gaseous IO2 (name: iodine dioxide) was studied in G0W0@ωB97X-D3(BJ)//ωB97X-D3(BJ) (remark: not checked against measurements), where its vertical ionization energy from occupied level 13 (counted from the HOMO, degenerate levels as one) equals 29.7 eV and its vertical ionization energy from occupied level 14 (counted from the HOMO, degenerate levels as one) equals 31.3 eV. gaseous OSiMe3 (name: trimethylsiloxyl radical) was studied in G0W0@ωB97X-D3(BJ)//ωB97X-D3(BJ) (remark: not checked against measurements), where its vertical ionization energy from occupied level 13 (counted from the HOMO, degenerate levels as one) equals 14.9 eV, its vertical ionization energy from occupied level 14 (counted from the HOMO, degenerate levels as one) equals 15.0 eV, its vertical ionization energy from occupied level 15 (counted from the HOMO, degenerate levels as one) equals 16.1 eV, its vertical ionization energy from occupied level 16 (counted from the HOMO, degenerate levels as one) equals 22.4 eV, its vertical ionization energy from occupied level 17 (counted from the HOMO, degenerate levels as one) equals 23.2 eV and its vertical ionization energy from occupied level 18 (counted from the HOMO, degenerate levels as one) equals 28.5 eV. gaseous TaCl3Br (name: bromotrichlorotantalum) was studied in G0W0@ωB97X-D3(BJ)//ωB97X-D3(BJ) (remark: not checked against measurements), where its vertical ionization energy from occupied level 13 (counted from the HOMO, degenerate levels as one) equals 25.1 eV. gaseous RuI3 (name: ruthenium triiodide) was studied in G0W0@ωB97X-D3(BJ)//ωB97X-D3(BJ) (remark: not checked against measurements), where its vertical ionization energy from occupied level 13 (counted from the HOMO, degenerate levels as one) equals 10.7 eV, its vertical ionization energy from occupied level 14 (counted from the HOMO, degenerate levels as one) equals 10.9 eV, its vertical ionization energy from occupied level 15 (counted from the HOMO, degenerate levels as one) equals 11.4 eV, its vertical ionization energy from occupied level 16 (counted from the HOMO, degenerate levels as one) equals 11.9 eV, its vertical ionization energy from occupied level 17 (counted from the HOMO, degenerate levels as one) equals 12.2 eV and its vertical ionization energy from occupied level 18 (counted from the HOMO, degenerate levels as one) equals 12.2 eV. Within G0W0@ωB97X-D3(BJ)//ωB97X-D3(BJ), gaseous Co(SiH3)(CO)2 (name: dicarbonyl(silyl)cobalt) (remark: not checked against measurements; a ground state's spin is unsure) is found to have a vertical ionization energy from occupied level 13 (counted from the HOMO, degenerate levels as one) of 11.3 eV, a vertical ionization energy from occupied level 14 (counted from the HOMO, degenerate levels as one) of 15.5 eV, a vertical ionization energy from occupied level 15 (counted from the HOMO, degenerate levels as one) of 15.8 eV, a vertical ionization energy from occupied level 16 (counted from the HOMO, degenerate levels as one) of 16.5 eV, a vertical ionization energy from occupied level 17 (counted from the HOMO, degenerate levels as one) of 16.6 eV and a vertical ionization energy from occupied level 18 (counted from the HOMO, degenerate levels as one) of 16.8 eV. Within G0W0@ωB97X-D3(BJ)//ωB97X-D3(BJ), gaseous RhCp(CO)(SMe2) (name: carbonyl(cyclopentadienyl)(dimethyl sulfide)rhodium) (remark: not checked against measurements) is found to have a vertical ionization energy from occupied level 13 (counted from the HOMO, degenerate levels as one) of 14.6 eV, a vertical ionization energy from occupied level 14 (counted from the HOMO, degenerate levels as one) of 14.8 eV, a vertical ionization energy from occupied level 15 (counted from the HOMO, degenerate levels as one) of 15.1 eV, a vertical ionization energy from occupied level 16 (counted from the HOMO, degenerate levels as one) of 15.7 eV, a vertical ionization energy from occupied level 17 (counted from the HOMO, degenerate levels as one) of 15.8 eV and a vertical ionization energy from occupied level 18 (counted from the HOMO, degenerate levels as one) of 17.3 eV. Within G0W0@ωB97X-D3(BJ)//ωB97X-D3(BJ), gaseous WOCl2 (name: dichlorooxotungsten) (remark: not checked against measurements; a ground state's spin is unsure) is found to have a vertical ionization energy from occupied level 13 (counted from the HOMO, degenerate levels as one) of 25.1 eV and a vertical ionization energy from occupied level 14 (counted from the HOMO, degenerate levels as one) of 29.1 eV. Within G0W0@ωB97X-D3(BJ)//ωB97X-D3(BJ), gaseous Ru(chd) (name: (1,3-cyclohexadiene)ruthenium) (remark: not checked against measurements) is found to have a vertical ionization energy from occupied level 13 (counted from the HOMO, degenerate levels as one) of 19.0 eV, a vertical ionization energy from occupied level 14 (counted from the HOMO, degenerate levels as one) of 19.5 eV, a vertical ionization energy from occupied level 15 (counted from the HOMO, degenerate levels as one) of 22.6 eV, a vertical ionization energy from occupied level 16 (counted from the HOMO, degenerate levels as one) of 23.3 eV and a vertical ionization energy from occupied level 17 (counted from the HOMO, degenerate levels as one) of 25.5 eV. gaseous Ti(NEtMe)3 (name: tris(ethylmethylamido)titanium) was studied in G0W0@ωB97X-D3(BJ)//ωB97X-D3(BJ) (remark: not checked against measurements), where its vertical ionization energy from occupied level 13 (counted from the HOMO, degenerate levels as one) equals 14.3 eV, its vertical ionization energy from occupied level 14 (counted from the HOMO, degenerate levels as one) equals 14.4 eV, its vertical ionization energy from occupied level 15 (counted from the HOMO, degenerate levels as one) equals 15.0 eV, its vertical ionization energy from occupied level 16 (counted from the HOMO, degenerate levels as one) equals 15.4 eV, its vertical ionization energy from occupied level 17 (counted from the HOMO, degenerate levels as one) equals 15.5 eV and its vertical ionization energy from occupied level 18 (counted from the HOMO, degenerate levels as one) equals 15.9 eV.